Q: What does PBEsol+D3(BJ) give for H₄IN phase III?
A: The energy of formation is -0.65 eV/atom.
In the lab, H4IN (Fm-3m) shows a formation enthalpy of -201.4 kJ/mol (298 K).

Q: What does r2SCAN+SOC give for tetragonal BiSbTi₂Zr₂ (space group I4mm)?
A: The energy of formation is -0.53 eV/atom.

Task: estimate the SOGGA result for VZr2 (space group P6/mmm).
Answer: energy of formation 0.28 eV/atom

Task: estimate the HSE06 result for trigonal Al₂AsGaN₂ (space group P3m1).
Answer: energy of formation -0.63 eV/atom

Task: estimate the PET-MAD-S 1.6 (machine-learned potential) result for Ga3AlAs2Sb2 (space group P3m1).
Answer: energy of formation -0.34 eV/atom

Q: What does PBEsol give for tetragonal Fe₂Ti₃Zn (space group P4/mmm)?
A: The energy of formation is -0.37 eV/atom.

Q: What does r2SCAN+D3(BJ) give for BiSbTe3 (space group C2/m)?
A: The energy of formation is -0.19 eV/atom.

Task: estimate the PET-OMAD-S (machine-learned potential) result for rhombohedral ordered In₀.₂₅Ga₀.₇₅As₀.₂₅Sb₀.₇₅ (space group R3m).
Answer: energy of formation -0.11 eV/atom

Q: What does LDA give for MgLuNO (space group Pmma) (remark: doubtful: it includes the strain energy of another functional's geometry)?
A: The energy of formation is -2.39 eV/atom.

Q: What does r2SCAN give for orthorhombic BMoW (space group Cmcm)?
A: The energy of formation is -0.31 eV/atom.

Task: estimate the PET-MAD-S 1.6 (machine-learned potential) result for tetragonal CuNaSe₄SnZn (space group I4̄).
Answer: energy of formation -0.66 eV/atom

Task: estimate the RPA@r2SCAN result for trigonal N₄NbTiZr₂ (space group P3m1).
Answer: energy of formation -1.56 eV/atom